First-principles data

With HISS, we obtain for an interface-adjacent O vacancy in the Al<sub>2</sub>O<sub>3</sub>/In<sub>0.5</sub>Ga<sub>0.5</sub>As(001) heterostructure with a cation-terminated In<sub>0.5</sub>Ga<sub>0.5</sub>As surface (0.0 Å into the amorphous Al2O3 from interface 2, the lower cation-terminated (001) face of In0.5Ga0.5As against Al2O3, at a site bonded to 1 Al + 1 Ga + 1 In) (remark: one site in one model; one charge is only metastable; not converged with the cell's size; a lower structure may be missing; the same calculation in HSE06 missed its lab check) a thermodynamic charge transition level ε(+2/0) referenced to the In<sub>0.5</sub>Ga<sub>0.5</sub>As valence band maximum of 1.20 eV.